With PET-OMAD-S (machine-learned potential), we obtain for tetragonal Ru5 Si1 Ti4 [#123] a volume of 13.7 Å³/atom.

With optPBE-vdW, we obtain for Ge-site Al (Al(Ge)) in hexagonal Ge1 Ir2 Mg4 Si1 [#187] (1 in 4) a substitution energy of -0.33 eV.

With r2SCAN, we obtain for Ge-site Si (Si(Ge)) in orthorhombic Ge1 O1 Sr3 [#74] (1 in 8) a lattice constant a of 7.118 Å, a lattice constant b of 10.10 Å, a lattice constant c of 7.156 Å, a mean distance from the doped site to its 12 nearest neighbours of 3.577 Å and a change in volume per atom of -0.048 %.

Calculations on the (100) surface of tetragonal Ga1 La1 Rh1 [#129] (8.6 Å film) with mBEEF (remark: doubtful: it includes the strain energy of another functional's geometry) yield a surface energy of 0.95 J/m2.

Calculations on neutral interstitial Y (Y(i)) in trigonal Ba3 Nb2 O9 Y1 [#164] (30-atom cell, from the pure elements) with PET-OMAD-S (machine-learned potential) yield a formation energy of 4.45 eV.

With rev-vdW-DF2, we obtain for neutral interstitial Mo (Mo(i)) in trigonal Mo3 S7 Ta1 Te1 [#156] (36-atom cell) a density of states within about 0.4 eV of the Fermi level of 0.278 states/eV per atom.

With PBEsol+SOC, we obtain for orthorhombic Pd4 Si1 Sr1 [#51] a density of states within about 0.4 eV of the Fermi level of 0.345 states/eV per atom.

With HSE06, we obtain for a neutral Si monovacancy (V(Si)) (site 3 of 5) in orthorhombic Ge1 Si11 [#21] (24-atom cell) a theoretical gap between filled and empty levels of 0.000 eV.

Calculations on a neutral Ta-on-Sn antisite (Ta(Sn)) in tetragonal Sn1 Ta3 [#123] (32-atom cell, Ta-rich) with HSE06 (remark: doubtful: it includes the strain energy of another functional's geometry) yield a formation energy of -0.07 eV.

Calculations on orthorhombic C1 Hf3 N2 Nb1 [#44] with PBEsol yield a lowest optical phonon at the zone centre (negative if imaginary) of 127.2 cm⁻¹.

With r2SCAN, we obtain for Al-site Ga (Ga(Al)) (13-fold site) in cubic Al16 Ir7 Ti6 [#225] (1 in 16) (remark: doubtful) a density of states within about 0.4 eV of the Fermi level of 0.490 states/eV per atom.

Calculations on neutral interstitial In (In(i)) in hexagonal Hf6 In2 Pt1 [#189] (27-atom cell) with r2SCAN yield a largest shift of a host atom of 2.021 Å.

With HSE06, we obtain for Zn substituting for Si in Mg2SiO4 [P-3m1] (1 in 6) a lattice constant a of 5.944 Å, a lattice constant c of 4.864 Å, a mean distance from the doped site to its 4 nearest neighbours of 1.903 Å and a change in volume per atom of 1.766 %.

Calculations on rhombohedral Cd5 S1 Se3 Te1 [#160] with HSE12s yield a theoretical smallest direct gap of 0.849 eV and a hole mass (harmonic mean over directions) of 0.331 m_e.

Calculations on Y-site Ta (Ta(Y)) (site 1 of 3) in tetragonal Ag1 Y5 [#123] (1 in 20) with HSE06 yield a density of states within about 0.4 eV of the Fermi level of 1.034 states/eV per atom.

With r2SCAN+D3(BJ), we obtain for a neutral Ar interstitial (Ar(i)) in trigonal Br6 K1 Na1 Te1 [#149] (27-atom cell, from the pure elements) a formation energy of 0.35 eV.

With HSE06, we obtain for a neutral P-on-Cu antisite (P(Cu)) (next to 10 Cu and 2 P) in cubic Cu7 P1 [#225] (32-atom cell) a density of states within about 0.4 eV of the Fermi level of 0.238 states/eV per atom.

With MACE-MPA-0 (machine-learned potential), we obtain for Mg4Pt2AgPd5 [C2/m] a volume of 16.1 Å³/atom.

Calculations on the (010) surface of orthorhombic Ga2 Ir3 La3 [#63] (11.8 Å film) with HSE06 (remark: doubtful: it includes the strain energy of another functional's geometry) yield a surface energy of 0.88 J/m2.

Calculations on tetragonal Hg1 S4 Sn1 Zn2 [#111] with LDA yield a theoretical band gap of 0.00 eV.

Calculations on the (100) surface of orthorhombic Ag1 Bi1 In1 [#71] (4.2 Å film) with HSE06 (remark: doubtful: it includes the strain energy of another functional's geometry) yield a surface energy of 0.48 J/m2.

Calculations on the (001) surface of Pt4Cu5Ge [P-1] (11.5 Å film) with HSE06 yield a theoretical band gap of 0.00 eV.

With rVV10, we obtain for a sheet of InGaS2Se [Cmc21] (1 layer) an ionization energy of 6.63 eV.

With r2SCAN, we obtain for Al-site Hg (Hg(Al)) in tetragonal Al2 Ru1 [#139] (1 in 18) a lattice constant a of 3.130 Å, a lattice constant c of 8.561 Å, a mean distance from the doped site to its 14 nearest neighbours of 2.854 Å and a change in volume per atom of 1.895 %.